Calculated properties

HSE06 predicts that 3-fold VO beside both dopants in (Ti, Sc) co-doped polar HfO₂ with Δμ(O) = −4.5 eV has an optical trap depth E_opt for the first electron of 3.92 eV and a binding energy E_bind of 1.20 eV.